Li5FeF8 (Cmmm) was studied in r2SCAN+U, where its nearest neighbours (Li–F) equals 1.92 Å and its nearest neighbours (Fe–F) equals 1.93 Å.
CaCr2O4 (Cmcm) was studied in r2SCAN+U, where its nearest neighbours (Cr–O) equals 1.94 Å and its nearest neighbours (Ca–O) equals 2.24 Å.
Mg13Al16 (I-43m) was studied in DFT-r2SCAN, where its nearest neighbours (Al–Al) equals 2.64 Å and its nearest neighbours (Mg–Al) equals 2.91 Å.
Within DFT-r2SCAN, WNi12In3 (P4/mmm) is found to have a nearest neighbours (Ni–Ni) of 2.50 Å, a nearest neighbours (W–Ni) of 2.50 Å and a nearest neighbours (Ni–In) of 2.59 Å.
BaRhBiSb (P4/nmm) was studied in r2SCAN+rVV10, where its nearest neighbours (Rh–Sb) equals 2.62 Å, its nearest neighbours (Bi–Bi) equals 3.20 Å and its nearest neighbours (Ba–Sb) equals 3.58 Å.
Within r2SCAN+rVV10, HgAu2Se2 (C2/m) is found to have a nearest neighbours (Au–Se) of 2.42 Å and a nearest neighbours (Hg–Se) of 2.51 Å.
Within DFT-r2SCAN, V6NiRh5 (Immm) is found to have a nearest neighbours (V–Rh) of 2.57 Å and a nearest neighbours (V–Ni) of 2.59 Å.
Within DFT-r2SCAN, Hf3Fe8Ge (R3m) is found to have a nearest neighbours (Fe–Fe) of 2.44 Å, a nearest neighbours (Fe–Ge) of 2.81 Å and a nearest neighbours (Hf–Fe) of 2.83 Å.
Within r2SCAN+rVV10, Cs3Pb2CeS6 (C2/m) is found to have a nearest neighbours (Ce–S) of 2.75 Å, a nearest neighbours (Pb–S) of 2.91 Å and a nearest neighbours (Cs–S) of 3.44 Å.
C14H10Br2CuN4 (P21/c) was studied in r2SCAN+rVV10, where its nearest neighbours (C–H) equals 1.08 Å, its nearest neighbours (N–N) equals 1.32 Å, its nearest neighbours (C–C) equals 1.38 Å, its nearest neighbours (Cu–N) equals 1.99 Å and its nearest neighbours (Cu–Br) equals 2.43 Å.
Within DFT-r2SCAN, LaCeZn2As2O2 (P4mm) is found to have a nearest neighbours (Ce–O) of 2.35 Å, a nearest neighbours (La–O) of 2.39 Å and a nearest neighbours (Zn–As) of 2.55 Å.
Within DFT-r2SCAN, Rh8SnSb2 (Immm) is found to have a nearest neighbours (Rh–Sb) of 2.66 Å, a nearest neighbours (Rh–Rh) of 2.70 Å and a nearest neighbours (Rh–Sn) of 2.70 Å.
BaTa(PO4)2 (C2/m) was studied in DFT-r2SCAN, where its nearest neighbours (P–O) equals 1.51 Å, its nearest neighbours (Ta–O) equals 1.95 Å and its nearest neighbours (Ba–O) equals 2.79 Å.
Within DFT-r2SCAN, BaRh2Sb2 (P4/nmm) is found to have a nearest neighbours (Rh–Sb) of 2.66 Å and a nearest neighbours (Ba–Rh) of 3.53 Å.
inverse Heusler Fe2CoSi (F-43m) was studied in DFT-r2SCAN, where its nearest neighbours (Co–Si) equals 2.41 Å, its nearest neighbours (Fe–Co) equals 2.41 Å and its nearest neighbours (Fe–Fe) equals 2.41 Å.
Pt2Cu3Zn (P21/m) was studied in DFT-r2SCAN, where its nearest neighbours (Pt–Cu) equals 2.58 Å, its nearest neighbours (Cu–Cu) equals 2.60 Å and its nearest neighbours (Pt–Zn) equals 2.60 Å.
Within r2SCAN+U, CrP2O7 (C2/c) is found to have a nearest neighbours (P–O) of 1.50 Å and a nearest neighbours (Cr–O) of 1.86 Å.
Within r2SCAN+U, Cs3SrNi2F9 (P-3m1) is found to have a nearest neighbours (Ni–F) of 2.01 Å, a nearest neighbours (Sr–F) of 2.40 Å and a nearest neighbours (Cs–F) of 3.03 Å.
Y2Ni2Se (R-3m) was studied in DFT-r2SCAN, where its nearest neighbours (Ni–Ni) equals 2.28 Å, its nearest neighbours (Y–Ni) equals 2.90 Å and its nearest neighbours (Y–Se) equals 2.97 Å.
Sc4Mg3In (R-3m) was studied in DFT-r2SCAN, where its nearest neighbours (Sc–Mg) equals 3.05 Å and its nearest neighbours (Sc–In) equals 3.09 Å.
V2MoAl (Ama2) was studied in DFT-r2SCAN, where its nearest neighbours (V–Mo) equals 2.39 Å, its nearest neighbours (V–V) equals 2.42 Å and its nearest neighbours (V–Al) equals 2.69 Å.
Within r2SCAN+rVV10, FrSb2 (C2/m) is found to have a nearest neighbours (Sb–Sb) of 2.84 Å and a nearest neighbours (Fr–Sb) of 4.00 Å.
Within r2SCAN+U, KPb2NpBr8 (P2/m) is found to have a nearest neighbours (Np–Br) of 2.90 Å, a nearest neighbours (Pb–Br) of 2.95 Å and a nearest neighbours (K–Br) of 3.22 Å.
Within DFT-r2SCAN, SrPd4Sn6 (I-42m) is found to have a nearest neighbours (Pd–Sn) of 2.60 Å and a nearest neighbours (Sr–Pd) of 3.45 Å.
Within r2SCAN+rVV10, C16H16N2O (P21) is found to have a nearest neighbours (H–N) of 1.01 Å, a nearest neighbours (C–H) of 1.08 Å, a nearest neighbours (C–O) of 1.23 Å, a nearest neighbours (C–N) of 1.28 Å and a nearest neighbours (C–C) of 1.38 Å.
Within DFT-r2SCAN, Ta2GaAl (Cmcm) is found to have a nearest neighbours (Al–Al) of 2.51 Å, a nearest neighbours (Ga–Al) of 2.53 Å and a nearest neighbours (Ta–Ga) of 2.62 Å.
Ta3W3Mo2 (Immm) was studied in DFT-r2SCAN, where its nearest neighbours (W–Mo) equals 2.69 Å and its nearest neighbours (Ta–W) equals 2.78 Å.
Within r2SCAN+U+rVV10, Cs3Pb2CuCl9 (C2/m) is found to have a nearest neighbours (Cu–Cl) of 2.32 Å, a nearest neighbours (Pb–Cl) of 2.74 Å and a nearest neighbours (Cs–Cl) of 3.64 Å.
CuZn2TeO6 (P21/c) was studied in DFT-r2SCAN, where its nearest neighbours (Cu–O) equals 1.86 Å, its nearest neighbours (Te–O) equals 1.91 Å and its nearest neighbours (Zn–O) equals 2.01 Å.
Within DFT-r2SCAN, LaCu2P2 (P-3m1) is found to have a nearest neighbours (Cu–P) of 2.34 Å and a nearest neighbours (La–P) of 2.97 Å.
Within DFT-r2SCAN, Na3Ce2HfS6 (C2/m) is found to have a nearest neighbours (Hf–S) of 2.60 Å, a nearest neighbours (Na–S) of 2.84 Å and a nearest neighbours (Ce–S) of 2.85 Å.
RbSbH2Cl8 (P-1) was studied in r2SCAN+rVV10, where its nearest neighbours (H–Cl) equals 1.30 Å, its nearest neighbours (Sb–Cl) equals 2.38 Å and its nearest neighbours (Rb–Cl) equals 3.24 Å.